Computed values

trigonal ZnCdCa₂O₂S₂ (P3m1)
functional: rVV10
volume: 18.8 Å^3/atom

InB2Al4N7 (R3m)
functional: rSCAN
remark: doubtful: it includes the strain energy of another functional's geometry
E_form: -1.01 eV/atom

Rh4NiMn5 (P3m1)
functional: PET-OMat-S (machine-learned potential)
second-order elastic constant C44: 108.4 GPa
Poisson's ratio (Hill): 0.249
longitudinal sound velocity vl (polycrystalline): 6.102 km/s
speed of sound (shear waves, polycrystal): 3.529 km/s
elastic Debye temperature θD: 508.1 K

RbLiIrCl6 (P312)
functional: GGA-PBEsol
net spin moment: 0.11 Bohr magnetons per atom